formula, symmetry, theory, net magnetic moment [μB per atom], lab value
N2Pu2Se, P63/mmc, r2SCAN, 1.60, -
manganese iridium bromide (Mn2IrBr8), C2/m, r²SCAN+U+rVV10, 0.82, -
sodium copper platinum oxide (NaCuPtO4), C2/m, r²SCAN+U, 0.00, -
CaCu5-type Co5Gd, -, r2SCAN, 0.14, saturation moment per atom 0.267 μB (CaCu5 type)
francium iron chloride (Fr2Fe2Cl7), Cm, r²SCAN+U+rVV10, 0.00, -
rubidium silver ruthenium bromide (Rb2AgRuBr6), C2/m, r²SCAN+rVV10, 0.00, -
α-IrLi2O3, C2/m, r²SCAN+D4, 0.00, -
Ta, Im-3m, PBE0, 0.00, -
Ba5SbSi2, I4/mcm, r2SCAN, 0.00, -
Mn3SiS2F6, C2, r²SCAN+U, 0.00, -
CaLaAg, I4mm, r2SCAN, 0.00, -
strontium iridium germanide (SrIrGe), P4/nmm, r²SCAN+rVV10, 0.00, -